Calculated properties

Al2PSb (R3m, #160), neutral V_P, 28-atom supercell / GGA-PBE (remark: doubtful) / total spin magnetic moment of the cell: 0.220 Bohr magnetons / maximum site-projected spin moment: 0.011 Bohr magnetons